Calculated properties

compound & space group & case & functional & remark & net spin on all the Hf atoms [electrons] & net spin on all the Lu atoms [electrons] & net spin on all the O atoms [electrons] \\
\hline
monoclinic HfO₂ & #14 & Lu_Hf, defect charge 0, electron spin 1/2, point symmetry ~C1 & DD-PBE0 on HSE06 geometries & a lower, rearranged state exists & -0.03 & 0.00 & 1.03 \\